First-principles data

When orthorhombic RePd₅ (space group Cmmm) is calculated with r2SCAN, the calculated band gap is 0.00 eV.
When rhombohedral Mg₂ScN (space group R-3m) is calculated with LDA, the bulk elastic modulus is 68 GPa.